DFT results

VASP (HSE06 single points, Freysoldt) gives ZrO2 with 4-fold coordinated fluorine next to germanium and magnesium for Δμ(O) = −3 eV (remark: Fermi level 2 eV below the conduction edge) an energy of formation of 1.62 eV. r²SCAN gives BiSrO2I (Cmmm, #65) a net magnetization of 0.00 μ_B/atom. r²SCAN predicts that pyrochlore indium germanate has an E_f of -1.84 eV/atom. r²SCAN gives Cs2MgF4 (I4/mmm) an average volume per atom of 18.4 Å^3/atom. Our DFT code (PBEsol) gives SiC: 4H-SiC with 3 Si added and 2 C removed, structure 3f1170 an energy relative to the starting structure of -2.23 eV. HSE06+D3 predicts that ZnCu2GeO4 (P2/c, #13) has an E_f of -1.21 eV/atom. r²SCAN gives Si: the Si(001) surface with 1 C, 2 F and 1 H added, and 1 Si removed, structure 63ebfa an energy relative to the starting structure of -8.18 eV. r2SCAN+rVV10 gives SrBiSbO6 (P312) a net magnetization of 0.00 μ_B/atom. PBEsol with the dimer method gives Al knocked out of Si an activation energy E_a for return to the lattice site of 0.830 eV. r2SCAN+rVV10 gives Al2GeTe4 (R-3m) a net magnetization of 0.00 μ_B/atom. r2SCAN+rVV10 predicts that In2La (Imma, #74) has an E_f of -0.68 eV/atom. r²SCAN predicts that Ca2PBr (I41/amd, #141) has a calculated direct gap E_g^dir of 1.91 eV. VASP (HSE06 single points, Freysoldt) predicts that threefold F beside Sn and Sc in polar HfO2 at Δμ(O) = −2 eV has a thermodynamic trap depth for the first electron of 1.57 eV, a defect relaxation energy for the first captured electron of 1.41 eV, an optical trap depth of the first electron of 2.98 eV and an E_b of 0.262 eV. r²SCAN predicts that CdNa2S2 (P-4m2, #115) has a net magnetization of 0.00 μ_B/atom. VASP (PBE) gives ⅔ CN + ⅓ As on the C face of 3C-SiC(111) at +2.5% strain a grafting energy E_graft of 0.218 eV per site, an ionisation potential of 9.56 eV and an electron affinity energy of 8.36 eV. r²SCAN gives monoclinic ErLiO2 (remark: 4f levels left out) a calculated E_gap of 4.87 eV. r²SCAN predicts that HgPt4Mg3 (P4/mmm, #123) has a calculated E_gap of 0.00 eV. r2SCAN+rVV10 gives Cu3Sr2LiSe4 (P21/m, #11) an E_f of -1.20 eV/atom. r2SCAN+rVV10 gives CdNi2La2 (Cmmm, #65) a density of 7.47 g/cm^3, an E_hull (compound itself excluded from the hull) of -6 meV per atom, an E_coh of 4.25 eV/atom and a DOS at E_F of 0.73 per eV per atom. HSE (33% exact exchange) defect energies in mass action gives AlAs with 20% InAs, doped with 10^19.15 cm⁻³ Cd and 10^18.7 cm⁻³ Te, grown at 900 °C with anion share 0.73 a decimal logarithm of the hole number density per cubic centimetre of 17.52, a log₁₀ solid solubility (cm⁻³) of 19.24 and a dopant chemical potential relative to saturation of -0.0426 eV. PBE predicts that the (11-20) surface of V8Pt (P-3m1) has a surface energy γ of 2.51 J/m^2. DD-r2SCANH with spin-orbit coupling predicts that Sr3Be4N4Te (P4/nbm) has a calculated E_gap of 2.33 eV. HSE06 defect energies with mass action predicts that Ta-doped WSe2 (10^20.6 cm⁻³) grown at 950 °C with an anion share of 0.6 (remark: an upper limit) has a common logarithm of the compensating charge per cubic centimetre of 12. r2SCAN+U, scaled to measurement predicts that Mg2NH (Pmmn, #59) has a r²SCAN+U emission energy E_em of Mn²⁺ of 1.94 eV. PBEsol rigid separation gives WC/HfO2/SiO2 (t_HfO2 = 2.6 nm, t_SiO2 = 0.7 nm, contact plane with 2 Re) an ideal work of adhesion of 2.83 J/m^2. r²SCAN gives ReWScO8 (P3m1, #156) a conduction-band density of states effective mass of 4.81 m_e, a lightest principal electron mass of 1.90 m_e, a largest principal value of the conduction-band effective mass tensor of 19.69 m_e, a vertical energy gap from the conduction band edge to the next band up of 0.00 eV, a hole DOS mass of 17.44 m_e and a minimum eigenvalue of the hole effective-mass tensor of 6.23 m_e. r²SCAN predicts that LiCl·H2O (Cmcm) has a net magnetization of 0.00 μ_B/atom. PBEsol predicts that ZnCuAgBr4 (Pc, #7) has an E_f of -0.51 eV/atom. r²SCAN gives half-Heusler IrNbGe a calculated direct gap E_g^dir of 1.48 eV. r²SCAN predicts that Re2TaSi2 (I4/mmm, #139) has a net magnetization of 0.00 μ_B/atom. PBE gives Ga6UTh (Fm-3m, #225) an E_f of -0.35 eV/atom. Our DFT code (r2SCAN) gives GaAs–50% GaP solid solution with 10^18.95 cm⁻³ Zn doping, grown at 1000 °C (anion share 0.45) a decimal logarithm of the hole number density per cubic centimetre of 18.95, an acceptor level measured from the valence-band edge of 0.0327 eV, a common logarithm of the compensating charge per cubic centimetre of 12.75 and a dopant chemical potential relative to saturation of -0.853 eV.